{"compound": "silver at the Σ9 (221)[11̄0] symmetric tilt grain boundary in fcc copper", "system": "Cu-site substitution, d = 3.4 Å from the GB plane, GB area per solute 0.77 nm²", "method": "r2SCAN meta-GGA", "remark": "this method missed its lab check", "E_seg vs. substitutional solute in bulk Cu (E_seg < 0: segregation favored) [eV]": -0.06}